hybrid DFT (HSE06) gives the (100) facet of SrB₂C₂ in P4/mbm (thickness t = 10.8 Å) a calculated minimum direct band gap of 1.656 eV.